DFT results

- trigonal CdHgSTe (space group P3m1), -0.5% axial strain in the [0001] direction: Stillinger-Weber (force field) average volume per atom 29.1 Å³ per atom
- tetragonal FeMn2CSn (space group P4/mmm): CHGNet 0.3.0 (machine-learned potential) average volume per atom 11.9 Å³ per atom